First-principles data

the gas-phase dissociative electron attachment e⁻ + Sn(NHMe)(NEtMe) → Sn(NEtMe) + NHMe⁻ / PBE0-D3(BJ)//ωB97X-D3(BJ) (remark: not checked against measurements) / E$_{th}$ (thermochemical, 0 K) 2.51 eV
gas-phase dissociative ionization e⁻ + Ge(OH)(Me-amd) → Ge(Me-amd)⁺ + OH + 2 e⁻, Me-amd: N,N'-dimethylacetamidinato / r²SCAN-D4//ωB97X-D3(BJ) (remark: not checked against measurements) / E$_{th}$ (thermochemical, 0 K) 9.87 eV
the gas-phase dissociative electron attachment e⁻ + SeH(OtBu) → SeH + OtBu⁻ / ωB97M-V//ωB97X-D3(BJ) (remark: not checked against measurements) / E$_{th}$ (thermochemical, 0 K) 0.38 eV
the gas-phase dissociative ionization e⁻ + ZnEt(SH) → Zn(SH)⁺ + C2H5 + 2 e⁻ / CCSD(T)//ωB97X-D3(BJ) (remark: not checked against measurements) / E$_{th}$ (thermochemical, 0 K) 11.13 eV
gas-phase ion-pair formation e⁻ + SeH(SMe) → Se(SMe)⁺ + H⁻ + e⁻ / PBE0-D3(BJ)//ωB97X-D3(BJ) (remark: not checked against measurements) / E$_{th}$ (thermochemical, 0 K) 10.60 eV
gas-phase dissociative electron attachment e⁻ + BCl3(SMe2) → BCl3⁻ + Me2S / PBE0-D3(BJ)//ωB97X-D3(BJ) (remark: not checked against measurements) / E$_{th}$ (thermochemical, 0 K) 0.16 eV
formation of the ReCl⁺/Cl⁻ ion pair in electron collisions with free ReCl$_2$ molecules / PBE0-D3(BJ)//ωB97X-D3(BJ) (remark: not checked against measurements) / E$_{th}$ (thermochemical, 0 K) 8.86 eV
gas-phase dissociative electron attachment e⁻ + InMe(nPr) → In(nPr) + CH3⁻ / CCSD(T)//ωB97X-D3(BJ) (remark: not checked against measurements) / E$_{th}$ (thermochemical, 0 K) 1.05 eV
gas-phase dissociative ionization e⁻ + ZnMe(nPr) → ZnMe + nPr⁺ (rearranged) + 2 e⁻ / B2GP-PLYP-D3(BJ)//ωB97X-D3(BJ) (remark: not checked against measurements) / E$_{th}$ (thermochemical, 0 K) 10.04 eV
dissociative ionization of gaseous GeFI$_2$ into GeFI + I⁺ + 2 e⁻ by electron impact / B2GP-PLYP-D3(BJ)//ωB97X-D3(BJ) (remark: not checked against measurements) / E$_{th}$ (thermochemical, 0 K) 11.16 eV
the gas-phase ion-pair formation e⁻ + NbF5(AsH3) → NbF4(AsH3)⁺ + F⁻ + e⁻ / PBE0-D3(BJ)//ωB97X-D3(BJ) (remark: not checked against measurements) / E$_{th}$ (thermochemical, 0 K) 9.29 eV
the gas-phase dissociative ionization e⁻ + Sn(NH2)2 → Sn(NH2)⁺ + NH2 + 2 e⁻ / PBE0-D3(BJ)//ωB97X-D3(BJ) (remark: not checked against measurements) / E$_{th}$ (thermochemical, 0 K) 9.75 eV
gas-phase ion-pair process e⁻ + Al(NH$_2$)$_3$ → Al(NH$_2$)$_2$⁺ + NH$_2$⁻ + e⁻ / B2GP-PLYP-D3(BJ)//ωB97X-D3(BJ) (remark: not checked against measurements) / E$_{th}$ (thermochemical, 0 K) 10.51 eV
gas-phase dissociative ionization e⁻ + YH(vinyl)2 → Y(vinyl)2⁺ + H + 2 e⁻ / PBE0-D3(BJ)//ωB97X-D3(BJ) (remark: not checked against measurements) / E$_{th}$ (thermochemical, 0 K) 8.25 eV
reaction NiO$_2$(g) + e⁻ → NiO(g) + O⁻(g) / ωB97M-V//ωB97X-D3(BJ) (remark: not checked against measurements; a ground state's spin is unsure) / E$_{th}$ (thermochemical, 0 K) 1.54 eV
the gas-phase dissociative ionization e⁻ + Ni(CO)(N2) → Ni(N2)⁺ + CO + 2 e⁻ / ωB97M-V//ωB97X-D3(BJ) (remark: not checked against measurements; unsure, as CCSD(T) disagrees) / E$_{th}$ (thermochemical, 0 K) 8.70 eV
the gas-phase dissociative ionization e⁻ + Sb(NH2) → Sb + NH2⁺ + 2 e⁻ / PBE0-D3(BJ)//ωB97X-D3(BJ) (remark: not checked against measurements; a ground state's spin is unsure) / E$_{th}$ (thermochemical, 0 K) 13.45 eV
the gas-phase ion-pair formation e⁻ + BrF → Br⁺ + F⁻ + e⁻ / CCSD(T)//ωB97X-D3(BJ) (remark: not checked against measurements) / E$_{th}$ (thermochemical, 0 K) 10.82 eV
gas-phase ion-pair formation e⁻ + IrCp(PH3) → IrCp⁻ + PH3⁺ + e⁻ / ωB97M-V//ωB97X-D3(BJ) (remark: not checked against measurements) / E$_{th}$ (thermochemical, 0 K) 11.06 eV
gas-phase dissociative electron attachment e⁻ + dmamp → (CH3)2NCH2C(O)CH3 + CH3⁻, parent molecule: 1-dimethylamino-2-methyl-2-propoxyl radical / PBE0-D3(BJ)//ωB97X-D3(BJ) (remark: not checked against measurements) / E$_{th}$ (thermochemical, 0 K) 0.42 eV
the gas-phase dissociative electron attachment e⁻ + NbMe → Nb⁻ + CH3 / PBE0-D3(BJ)//ωB97X-D3(BJ) (remark: not checked against measurements; an atom's spin-orbit lowering may be too small) / E$_{th}$ (thermochemical, 0 K) 1.98 eV
gas-phase dissociative ionization e⁻ + Ru(PhEt)(dmbd) → Ru(PhEt) + dmbd⁺ + 2 e⁻, PhEt: ethylbenzene, dmbd: 2,3-dimethylbutadiene / ωB97M-V//ωB97X-D3(BJ) (remark: not checked against measurements; the double hybrid and the other functionals disagree) / E$_{th}$ (thermochemical, 0 K) 11.92 eV
ZrFCl$_2$⁺ formation from gas-phase ZrF$_2$Cl$_2$ (e⁻ + ZrF$_2$Cl$_2$ → ZrFCl$_2$⁺ + F + 2e⁻) / CCSD(T)//ωB97X-D3(BJ) (remark: not checked against measurements) / E$_{th}$ (thermochemical, 0 K) 14.52 eV
dissociative ionization of gaseous MoSF into MoS + F⁺ + 2 e⁻ by electron impact / ωB97M-V//ωB97X-D3(BJ) (remark: not checked against measurements) / E$_{th}$ (thermochemical, 0 K) 23.08 eV